crystal & symmetry & case & functional & κ$_L$ ∥ a (within one 100 nm grain) [W/m·K] & phonon thermal conductivity in the b direction inside one 100 nm grain [W/m·K] & single-grain lattice thermal conductivity κ$_l$ (c axis, 100 nm grain) [W/m·K] \\
\hline
Zn$_2$Ca$_2$P$_3$ & C2/m & at 600 K & DFT (r2SCAN) & 1.0 & 1.9 & 1.2 \\